Simulation summary

According to r2SCAN, Mg2SbN in R-3m (remark: metallic, and in good metals electrons carry most of the heat) has a bulk modulus divided by modulus of rigidity of 1.93, a longitudinal speed of sound of 5.44 km s⁻¹, a vt of 3.01 km s⁻¹, an average acoustic velocity of 3.35 km s⁻¹, a characteristic Debye temperature Θ of 391 K and a minimal lattice thermal conductivity (k_min) of 0.98 W m-1 K-1.
According to r2SCAN, hexagonal Al3PdRh2Zr3 in P-62m (remark: metallic, and in good metals electrons carry most of the heat) has a bulk modulus divided by modulus of rigidity of 2.65, a longitudinal speed of sound of 5.73 km s⁻¹, a vt of 2.87 km s⁻¹, an average acoustic velocity of 3.22 km s⁻¹, a characteristic Debye temperature Θ of 370 K and a minimal lattice thermal conductivity (k_min) of 0.95 W m-1 K-1.
At the r2SCAN level, orthorhombic SnGaSr2S5 in Cmc2_1 (remark: metallic, and in good metals electrons carry most of the heat) shows a bulk modulus divided by modulus of rigidity of 2.32, a longitudinal speed of sound of 4.29 km s⁻¹, a vt of 2.24 km s⁻¹, an average acoustic velocity of 2.51 km s⁻¹, a characteristic Debye temperature Θ of 259 K and a minimal lattice thermal conductivity (k_min) of 0.59 W m-1 K-1.
At the r2SCAN level, tetragonal Ir5Fe in P4/mmm (remark: metallic, and in good metals electrons carry most of the heat) shows a bulk modulus divided by modulus of rigidity of 1.64, a longitudinal speed of sound of 5.39 km s⁻¹, a vt of 3.13 km s⁻¹, an average acoustic velocity of 3.47 km s⁻¹, a characteristic Debye temperature Θ of 430 K and a minimal lattice thermal conductivity (k_min) of 1.1 W m-1 K-1.
According to r2SCAN, orthorhombic RuSbP in Pmn2_1 has a bulk modulus divided by modulus of rigidity of 1.42, a longitudinal speed of sound of 6.18 km s⁻¹, a vt of 3.73 km s⁻¹, an average acoustic velocity of 4.12 km s⁻¹, a characteristic Debye temperature Θ of 469 K and a minimal lattice thermal conductivity (k_min) of 1.1 W m-1 K-1.
According to r2SCAN, NdZnPO in R-3m has a bulk modulus divided by modulus of rigidity of 1.82, a longitudinal speed of sound of 5.49 km s⁻¹, a vt of 3.09 km s⁻¹, an average acoustic velocity of 3.44 km s⁻¹, a characteristic Debye temperature Θ of 392 K and a minimal lattice thermal conductivity (k_min) of 0.95 W m-1 K-1.
According to r2SCAN, hexagonal In3PdRhTi3 in P-6 (remark: metallic, and in good metals electrons carry most of the heat) has a bulk modulus divided by modulus of rigidity of 2.35, a longitudinal speed of sound of 4.90 km s⁻¹, a vt of 2.55 km s⁻¹, an average acoustic velocity of 2.86 km s⁻¹, a characteristic Debye temperature Θ of 325 K and a minimal lattice thermal conductivity (k_min) of 0.81 W m-1 K-1.
According to r2SCAN, trigonal InZn6Ca2 in P-3m1 (remark: metallic, and in good metals electrons carry most of the heat) has a bulk modulus divided by modulus of rigidity of 4.30, a longitudinal speed of sound of 3.70 km s⁻¹, a vt of 1.56 km s⁻¹, an average acoustic velocity of 1.76 km s⁻¹, a characteristic Debye temperature Θ of 195 K and a minimal lattice thermal conductivity (k_min) of 0.53 W m-1 K-1.
According to r2SCAN, monoclinic In2PtCa8 in C2/m (remark: metallic, and in good metals electrons carry most of the heat) has a bulk modulus divided by modulus of rigidity of 1.86, a longitudinal speed of sound of 3.76 km s⁻¹, a vt of 2.11 km s⁻¹, an average acoustic velocity of 2.34 km s⁻¹, a characteristic Debye temperature Θ of 221 K and a minimal lattice thermal conductivity (k_min) of 0.44 W m-1 K-1.
At the r2SCAN level, tetragonal AlNb2Sb3 in P-4m2 (remark: metallic, and in good metals electrons carry most of the heat) shows a bulk modulus divided by modulus of rigidity of 1.44, a longitudinal speed of sound of 5.49 km s⁻¹, a vt of 3.30 km s⁻¹, an average acoustic velocity of 3.65 km s⁻¹, a characteristic Debye temperature Θ of 397 K and a minimal lattice thermal conductivity (k_min) of 0.90 W m-1 K-1.
According to r2SCAN, cubic RhTiAs in F-43m has a bulk modulus divided by modulus of rigidity of 2.79, a longitudinal speed of sound of 5.81 km s⁻¹, a vt of 2.86 km s⁻¹, an average acoustic velocity of 3.21 km s⁻¹, a characteristic Debye temperature Θ of 374 K and a minimal lattice thermal conductivity (k_min) of 0.98 W m-1 K-1.
According to r2SCAN, PtCrO4 in I41md has a bulk modulus divided by modulus of rigidity of 2.60, a longitudinal speed of sound of 6.73 km s⁻¹, a vt of 3.39 km s⁻¹, an average acoustic velocity of 3.80 km s⁻¹, a characteristic Debye temperature Θ of 523 K and a minimal lattice thermal conductivity (k_min) of 1.6 W m-1 K-1.
At the r2SCAN level, monoclinic Ti2K2O5 in C2/m shows a bulk modulus divided by modulus of rigidity of 2.08, a longitudinal speed of sound of 6.14 km s⁻¹, a vt of 3.32 km s⁻¹, an average acoustic velocity of 3.71 km s⁻¹, a characteristic Debye temperature Θ of 442 K and a minimal lattice thermal conductivity (k_min) of 1.1 W m-1 K-1.
According to r2SCAN, Ba2Pd6GaB in R-3m (remark: metallic, and in good metals electrons carry most of the heat) has a bulk modulus divided by modulus of rigidity of 3.56, a longitudinal speed of sound of 3.90 km s⁻¹, a vt of 1.76 km s⁻¹, an average acoustic velocity of 1.99 km s⁻¹, a characteristic Debye temperature Θ of 220 K and a minimal lattice thermal conductivity (k_min) of 0.57 W m-1 K-1.
According to r2SCAN, rhombohedral Zn2Au4AgCu in R-3m (remark: metallic, and in good metals electrons carry most of the heat) has a bulk modulus divided by modulus of rigidity of 7.85, a longitudinal speed of sound of 3.33 km s⁻¹, a vt of 1.10 km s⁻¹, an average acoustic velocity of 1.25 km s⁻¹, a characteristic Debye temperature Θ of 148 K and a minimal lattice thermal conductivity (k_min) of 0.49 W m-1 K-1.
At the r2SCAN+rVV10 level, monoclinic Si2NCl5 in P2_1/c shows a bulk modulus divided by modulus of rigidity of 2.00, a longitudinal speed of sound of 2.73 km s⁻¹, a vt of 1.50 km s⁻¹, an average acoustic velocity of 1.67 km s⁻¹, a characteristic Debye temperature Θ of 169 K and a minimal lattice thermal conductivity (k_min) of 0.37 W m-1 K-1.
At the r2SCAN level, Sc3Ni2Zn in P4/mmm (remark: metallic, and in good metals electrons carry most of the heat) shows a bulk modulus divided by modulus of rigidity of 2.08, a longitudinal speed of sound of 5.62 km s⁻¹, a vt of 3.04 km s⁻¹, an average acoustic velocity of 3.39 km s⁻¹, a characteristic Debye temperature Θ of 397 K and a minimal lattice thermal conductivity (k_min) of 1.0 W m-1 K-1.
According to r2SCAN, monoclinic In2Zn4Ca3 in C2/m (remark: metallic, and in good metals electrons carry most of the heat) has a bulk modulus divided by modulus of rigidity of 1.52, a longitudinal speed of sound of 4.20 km s⁻¹, a vt of 2.49 km s⁻¹, an average acoustic velocity of 2.76 km s⁻¹, a characteristic Debye temperature Θ of 289 K and a minimal lattice thermal conductivity (k_min) of 0.63 W m-1 K-1.
According to r2SCAN+rVV10, C12H12Cu3N8 in P-1 has a bulk modulus divided by modulus of rigidity of 1.70, a longitudinal speed of sound of 4.27 km s⁻¹, a vt of 2.46 km s⁻¹, an average acoustic velocity of 2.73 km s⁻¹, a characteristic Debye temperature Θ of 381 K and a minimal lattice thermal conductivity (k_min) of 1.1 W m-1 K-1.
According to r2SCAN, rhombohedral AlZnAu4Mg2 in R-3m (remark: metallic, and in good metals electrons carry most of the heat) has a bulk modulus divided by modulus of rigidity of 4.38, a longitudinal speed of sound of 3.55 km s⁻¹, a vt of 1.48 km s⁻¹, an average acoustic velocity of 1.68 km s⁻¹, a characteristic Debye temperature Θ of 196 K and a minimal lattice thermal conductivity (k_min) of 0.56 W m-1 K-1.
At the r2SCAN level, monoclinic PdS2O7 in P2_1/c shows a bulk modulus divided by modulus of rigidity of 1.48, a longitudinal speed of sound of 4.02 km s⁻¹, a vt of 2.40 km s⁻¹, an average acoustic velocity of 2.66 km s⁻¹, a characteristic Debye temperature Θ of 335 K and a minimal lattice thermal conductivity (k_min) of 0.88 W m-1 K-1.
At the r2SCAN level, Ca2LaAu3 in Cmmm (remark: metallic, and in good metals electrons carry most of the heat) shows a bulk modulus divided by modulus of rigidity of 2.53, a longitudinal speed of sound of 3.21 km s⁻¹, a vt of 1.63 km s⁻¹, an average acoustic velocity of 1.83 km s⁻¹, a characteristic Debye temperature Θ of 187 K and a minimal lattice thermal conductivity (k_min) of 0.43 W m-1 K-1.
According to r2SCAN, tetragonal MoV2Ge in P4_2/mmc (remark: metallic, and in good metals electrons carry most of the heat) has a bulk modulus divided by modulus of rigidity of 1.87, a longitudinal speed of sound of 6.79 km s⁻¹, a vt of 3.79 km s⁻¹, an average acoustic velocity of 4.22 km s⁻¹, a characteristic Debye temperature Θ of 523 K and a minimal lattice thermal conductivity (k_min) of 1.4 W m-1 K-1.
At the r2SCAN+rVV10 level, hexagonal Mo3CsSe3 in P6_3/m (remark: metallic, and in good metals electrons carry most of the heat) shows a bulk modulus divided by modulus of rigidity of 1.81, a longitudinal speed of sound of 3.21 km s⁻¹, a vt of 1.81 km s⁻¹, an average acoustic velocity of 2.01 km s⁻¹, a characteristic Debye temperature Θ of 204 K and a minimal lattice thermal conductivity (k_min) of 0.44 W m-1 K-1.
According to r2SCAN, tetragonal AuIrY2 in P4/mmm (remark: metallic, and in good metals electrons carry most of the heat) has a bulk modulus divided by modulus of rigidity of 3.27, a longitudinal speed of sound of 3.78 km s⁻¹, a vt of 1.76 km s⁻¹, an average acoustic velocity of 1.98 km s⁻¹, a characteristic Debye temperature Θ of 212 K and a minimal lattice thermal conductivity (k_min) of 0.53 W m-1 K-1.
According to r2SCAN, Ti2MnNiRh2Al2 in P-4m2 (remark: metallic, and in good metals electrons carry most of the heat) has a bulk modulus divided by modulus of rigidity of 2.00, a longitudinal speed of sound of 6.73 km s⁻¹, a vt of 3.69 km s⁻¹, an average acoustic velocity of 4.11 km s⁻¹, a characteristic Debye temperature Θ of 517 K and a minimal lattice thermal conductivity (k_min) of 1.4 W m-1 K-1.
At the r2SCAN level, ZnMoO4 in P2/c shows a bulk modulus divided by modulus of rigidity of 3.94, a longitudinal speed of sound of 5.89 km s⁻¹, a vt of 2.56 km s⁻¹, an average acoustic velocity of 2.90 km s⁻¹, a characteristic Debye temperature Θ of 389 K and a minimal lattice thermal conductivity (k_min) of 1.2 W m-1 K-1.
At the r2SCAN level, tetragonal CoHf4P in P4/mcc (remark: metallic, and in good metals electrons carry most of the heat) shows a bulk modulus divided by modulus of rigidity of 2.58, a longitudinal speed of sound of 4.20 km s⁻¹, a vt of 2.12 km s⁻¹, an average acoustic velocity of 2.38 km s⁻¹, a characteristic Debye temperature Θ of 271 K and a minimal lattice thermal conductivity (k_min) of 0.69 W m-1 K-1.
According to r2SCAN, tetragonal Au8Pd4Ba in I4/mmm (remark: metallic, and in good metals electrons carry most of the heat) has a bulk modulus divided by modulus of rigidity of 4.20, a longitudinal speed of sound of 3.32 km s⁻¹, a vt of 1.41 km s⁻¹, an average acoustic velocity of 1.59 km s⁻¹, a characteristic Debye temperature Θ of 179 K and a minimal lattice thermal conductivity (k_min) of 0.48 W m-1 K-1.
At the r2SCAN level, orthorhombic Zn4AgTi3 in Pmmm (remark: metallic, and in good metals electrons carry most of the heat) shows a bulk modulus divided by modulus of rigidity of 3.04, a longitudinal speed of sound of 4.82 km s⁻¹, a vt of 2.30 km s⁻¹, an average acoustic velocity of 2.59 km s⁻¹, a characteristic Debye temperature Θ of 309 K and a minimal lattice thermal conductivity (k_min) of 0.84 W m-1 K-1.
According to r2SCAN, hexagonal NiLa2Si3 in P6/mmm (remark: metallic, and in good metals electrons carry most of the heat) has a bulk modulus divided by modulus of rigidity of 1.39, a longitudinal speed of sound of 5.82 km s⁻¹, a vt of 3.53 km s⁻¹, an average acoustic velocity of 3.90 km s⁻¹, a characteristic Debye temperature Θ of 421 K and a minimal lattice thermal conductivity (k_min) of 0.94 W m-1 K-1.
According to r2SCAN+rVV10, wurtzite HgTe has a bulk modulus divided by modulus of rigidity of 3.35, a longitudinal speed of sound of 2.76 km s⁻¹, a vt of 1.28 km s⁻¹, an average acoustic velocity of 1.44 km s⁻¹, a characteristic Debye temperature Θ of 131 K and a minimal lattice thermal conductivity (k_min) of 0.28 W m-1 K-1. As measured, HgTe (F-43m) has a longitudinal speed of sound of 2.76 km/s (298 K). As measured, HgTe (cubic, F-43m) has a Debye temperature of 143 K.